Simulation summary

| Formula | Symmetry | Theory | Remark | Total magnetic moment per atom [μ_B/atom] |
|---|---|---|---|---|
| rhombohedral Sr$_2$As | R$\bar{3}$m | r2SCAN+rVV10 | - | 0.00 |
| monoclinic ordered Na$_2$W$_{0.5}$Mo$_{1.5}$O$_7$ | P2$_1$ | DFT-r2SCAN | - | 0.00 |
| Tl3(BH4)Br2 | P3m1 | r2SCAN+rVV10 | - | 0.00 |
| tetragonal Cs$_2$PdCl$_2$F$_3$ | P4/mmm | DFT-r2SCAN | - | 0.00 |
| KNaSb2S4 | P21 | r2SCAN+rVV10 | - | 0.00 |
| tetragonal Tl$_4$UO$_5$ | I4/m | DFT-r2SCAN | - | 0.00 |
| Cs2UZrO6 | Fm-3m | DFT (LDA) | - | 0.00 |
| DyZnSn | P63/mmc | DFT-r2SCAN | 4f moments left out | 0.00 |
| orthorhombic LiAu$_2$ | Immm | DFT-r2SCAN | - | 0.00 |
| hexagonal Li$_5$BeGeSi | P$\bar{6}$m2 | DFT-r2SCAN | - | 0.00 |
| cubic Ba$_2$LuPaO$_6$ | Fm$\bar{3}$m | DFT-r2SCAN | - | 0.00 |
| rhombohedral Li$_2$PtAg$_2$ | R$\bar{3}$m | DFT-r2SCAN | - | 0.00 |
| trigonal PbIn$_2$Zr$_2$S$_4$ | P$\bar{3}$m1 | DFT-PBEsol | - | 0.00 |
| orthorhombic Ca$_2$NiRhN$_2$ | Pmmm | DFT-r2SCAN | - | 0.00 |
| rhombohedral Tl$_2$WO$_3$(TeO$_3$) | R3m | r2SCAN+rVV10 | - | 0.00 |
| orthorhombic ordered K$_{0.5}$Na$_{0.5}$N$_3$ | Cmme | DFT-r2SCAN | - | 0.00 |
| ScNbCo2Bi2 | I-42d | r2SCAN+rVV10 | - | 0.00 |
| orthorhombic Tc$_6$CoGe | Pmm2 | DFT-r2SCAN | - | 0.00 |
| SnCl2·H2O | P212121 | r2SCAN+rVV10 | - | 0.00 |
| Hg2GaTe3I | P1 | r2SCAN+rVV10 | - | 0.00 |
| rhombohedral Ac$_5$CoSe$_4$ | R$\bar{3}$m | DFT-PBEsol | - | 0.00 |
| monoclinic BiClF$_2$ | Cm | vdW-DF-cx | - | 0.00 |
| double perovskite Cs$_2$InSbCl$_6$ | - | r2SCAN+rVV10 | - | 0.00 |
| orthorhombic ThSn$_2$ | Cmcm | r2SCAN+rVV10 | - | 0.00 |
| C15 CaPt$_2$ | - | DFT-r2SCAN | - | 0.00 |
| monoclinic Ca(SCN)$_2$ | C2/c | DFT-HSE06 | - | 0.00 |
| monoclinic KInC$_2$O$_6$ | C2/c | DFT-HSE06 | - | 0.00 |
| YRuGa | Pnma | DFT-r2SCAN | - | 0.00 |
| tetragonal MgZnGeSe$_4$ | I$\bar{4}$ | r2SCAN+rVV10 | - | 0.00 |
| rhombohedral SrNiCuGe | R3m | DFT-PBEsol | - | 0.00 |
| NbBr2Cl3 | C2/m | r2SCAN+rVV10 | - | 0.00 |
| hexagonal K$_2$Cu$_3$Se$_3$ | P$\bar{6}$2m | DFT-r2SCAN | - | 0.00 |